(010) Rh2Lu2CaGeSi2 surface (Cmcm, no. 63)
functional: r2SCAN
surface energy: 1.14 J/m2